r²SCAN50 run on K2AgAuZrS4 in #21 (remark: doubtful: it includes the strain energy of another functional's geometry) finished: energy of mixing from K2Ag2ZrS4 and K2Au2ZrS4 in the C222 structure = 0.753 meV/atom